[r²SCAN+rVV10] wurtzite AlN alloyed with Yb at 25% of the cation sites, fully relaxed, single Al36Yb12N48 SQS (remark: this method missed its lab check): electromechanical coupling coefficient k_t² = 13.1 %
[DFT-r2SCAN] wurtzite Al0.75Sc0.25N with Si on 6.25% of the cation sites and compensating vacancies on 2.08% of the cation sites, (0001) film at -3% biaxial strain, one quasi-random Al32Sc12Si3N48 cell (remark: the same calculation in r2SCAN+rVV10 missed its lab check): electromechanical coupling coefficient k_t² = 5.5 %
[DFT-HSE06] wurtzite AlN with La on 16.7% of the cation sites, with the dopants confined to every second basal plane, stress-free, Al40La8N48 cell (remark: the same calculation in r2SCAN+rVV10 missed its lab check): electromechanical coupling coefficient k_t² = 3.9 %
[DFT (LDA)] wurtzite AlN with Gd on 33.3% of the cation sites, (0001) film at -2% biaxial strain, one quasi-random Al32Gd16N48 cell (remark: the same calculation in r2SCAN+rVV10 missed its lab check): electromechanical coupling coefficient k_t² = 6.4 %
[r²SCAN+rVV10] wurtzite AlN with Ca on 12.5% of the cation sites and Ti on 12.5% of the cation sites, stress-free, one quasi-random Al36Ca6Ti6N48 cell (remark: this method missed its lab check): electromechanical coupling coefficient k_t² = 9.4 %
[DFT-r2SCAN] wurtzite AlN alloyed with Sc at 41.7% of the cation sites, (0001) film, biaxial strain ε = +2%, one quasi-random cation arrangement in an Al28Sc20N48 cell (remark: the same calculation in r2SCAN+rVV10 missed its lab check; functionals disagree widely): electromechanical coupling coefficient k_t² = 41.5 %
[DFT-r2SCAN] Hf/C co-substituted wurtzite Al0.67Sc0.33N (4.17% of cation sites Hf, 4.17% of anion sites C), fully relaxed, single Al30Sc16Hf2C2N46 SQS (remark: the same calculation in r2SCAN+rVV10 missed its lab check): electromechanical coupling coefficient k_t² = 22.5 %
[DFT-r2SCAN] wurtzite GaN with 8.33% Ca and 8.33% Hf on the cation sublattice, fully relaxed, single Ga40Ca4Hf4N48 SQS (remark: not checked against measurements): electromechanical coupling coefficient k_t² = 3.3 %
[DFT-HSE06] wurtzite GaN with 12.5% Ca and 12.5% Ti on the cation sublattice, fully relaxed, single Ga36Ca6Ti6N48 SQS (remark: not checked against measurements): electromechanical coupling coefficient k_t² = 3.7 %
[DFT-PBEsol] wurtzite Al0.75Sc0.25N with Be on 4.17% of the cation sites and O on 4.17% of the anion sites, stress-free, one quasi-random Al34Sc12Be2N46O2 cell (remark: the same calculation in r2SCAN+rVV10 missed its lab check): electromechanical coupling coefficient k_t² = 19.4 %
[DFT-r2SCAN] wurtzite AlN with 4.17% Sr and 4.17% Zr on the cation sublattice, fully relaxed, single Al44Sr2Zr2N48 SQS (remark: the same calculation in r2SCAN+rVV10 missed its lab check): electromechanical coupling coefficient k_t² = 7.7 %
[DFT-r2SCAN] wurtzite GaN with Y on 8.33% of the cation sites, (0001) film at -1% biaxial strain, one quasi-random Ga44Y4N48 cell (remark: not checked against measurements): electromechanical coupling coefficient k_t² = 2.2 %
[r²SCAN+rVV10] wurtzite Al0.67Sc0.33N alloyed with B at 8.33% of the cation sites, fully relaxed, single Al28Sc16B4N48 SQS (remark: this method missed its lab check): electromechanical coupling coefficient k_t² = 13.6 %
[DFT (LDA)] wurtzite GaN alloyed with Yb at 25% of the cation sites, fully relaxed, single Ga36Yb12N48 SQS (remark: not checked against measurements): electromechanical coupling coefficient k_t² = 8.5 %
[DFT (LDA)] wurtzite AlN with 16.7% Mg and 16.7% Hf on the cation sublattice, (0001) film, biaxial strain ε = -1%, one quasi-random cation arrangement in an Al32Mg8Hf8N48 cell (remark: the same calculation in r2SCAN+rVV10 missed its lab check): electromechanical coupling coefficient k_t² = 16.2 %
[r²SCAN+rVV10] wurtzite ZnO alloyed with Mg at 33.3% of the cation sites, (0001) film, biaxial strain ε = +1%, one quasi-random cation arrangement in a Zn32Mg16O48 cell (remark: not checked against measurements): electromechanical coupling coefficient k_t² = 17.0 %
[DFT (LDA)] wurtzite Ga0.75Sc0.25N alloyed with Al at 8.33% of the cation sites, fully relaxed, single Ga32Sc12Al4N48 SQS (remark: not checked against measurements): electromechanical coupling coefficient k_t² = 8.6 %
[DFT-HSE06] wurtzite GaN with 4.17% Zn and 4.17% Ge on the cation sublattice, fully relaxed, single Ga44Zn2Ge2N48 SQS (remark: not checked against measurements): electromechanical coupling coefficient k_t² = 1.6 %
[DFT (LDA)] wurtzite ZnO alloyed with Ca at 25% of the cation sites, fully relaxed, single Zn36Ca12O48 SQS (remark: not checked against measurements): electromechanical coupling coefficient k_t² = 20.2 %
[DFT (LDA)] wurtzite GaN alloyed with Y at 8.33% of the cation sites, fully relaxed, single Ga44Y4N48 SQS (remark: not checked against measurements): electromechanical coupling coefficient k_t² = 3.8 %
[r²SCAN+rVV10] wurtzite AlN with Y on 25% of the cation sites, with the dopants filling whole columns along c, stress-free, Al36Y12N48 cell (remark: this method missed its lab check): electromechanical coupling coefficient k_t² = 9.8 %
[DFT-PBEsol] wurtzite AlN with 16.7% Mg and 16.7% Ti on the cation sublattice, (0001) film, biaxial strain ε = +3%, one quasi-random cation arrangement in an Al32Mg8Ti8N48 cell (remark: the same calculation in r2SCAN+rVV10 missed its lab check; functionals disagree widely): electromechanical coupling coefficient k_t² = 40.0 %
[DFT (LDA)] wurtzite GaN alloyed with Lu at 41.7% of the cation sites, fully relaxed, single Ga28Lu20N48 SQS (remark: not checked against measurements): electromechanical coupling coefficient k_t² = 13.3 %
[DFT (LDA)] wurtzite Zn0.67Mg0.33O with Se on 2.08% of the anion sites, stress-free, one quasi-random Zn32Mg16O47Se cell (remark: not checked against measurements): electromechanical coupling coefficient k_t² = 12.5 %
[DFT (LDA)] wurtzite GaN with 16.7% Ca and 16.7% Hf on the cation sublattice, (0001) film, biaxial strain ε = 0%, one quasi-random cation arrangement in a Ga32Ca8Hf8N48 cell (remark: not checked against measurements): electromechanical coupling coefficient k_t² = 7.8 %
[DFT (LDA)] wurtzite GaN with B on 4.17% of the cation sites, (0001) film at 0% biaxial strain, one quasi-random Ga46B2N48 cell (remark: not checked against measurements): electromechanical coupling coefficient k_t² = 1.5 %
[DFT-r2SCAN] wurtzite AlN with O on 6.25% of the anion sites and compensating vacancies on 2.08% of the cation sites, (0001) film at 0% biaxial strain, Al47N45O3 cell (remark: the same calculation in r2SCAN+rVV10 missed its lab check): electromechanical coupling coefficient k_t² = 6.4 %
[DFT (LDA)] wurtzite AlN with 8.33% Mg and 8.33% Si on the cation sublattice, (0001) film, biaxial strain ε = +2%, one quasi-random cation arrangement in an Al40Mg4Si4N48 cell (remark: the same calculation in r2SCAN+rVV10 missed its lab check): electromechanical coupling coefficient k_t² = 14.3 %
[DFT (LDA)] wurtzite Al0.75Sc0.25N with Mg on 8.33% of the cation sites and Ti on 8.33% of the cation sites, stress-free, one quasi-random Al28Sc12Ti4Mg4N48 cell (remark: the same calculation in r2SCAN+rVV10 missed its lab check): electromechanical coupling coefficient k_t² = 28.3 %
[DFT-PBEsol] wurtzite Ga0.75Sc0.25N alloyed with Al at 25% of the cation sites, fully relaxed, single Ga24Sc12Al12N48 SQS (remark: not checked against measurements): electromechanical coupling coefficient k_t² = 9.7 %
[DFT-PBEsol] wurtzite AlN with Li on 4.17% of the cation sites and Ti on 8.33% of the cation sites, stress-free, one quasi-random Al42Ti4Li2N48 cell (remark: the same calculation in r2SCAN+rVV10 missed its lab check): electromechanical coupling coefficient k_t² = 9.3 %
[DFT-PBEsol] wurtzite GaN with 8.33% Sr and 8.33% Ge on the cation sublattice, fully relaxed, single Ga40Sr4Ge4N48 SQS (remark: not checked against measurements): electromechanical coupling coefficient k_t² = 2.2 %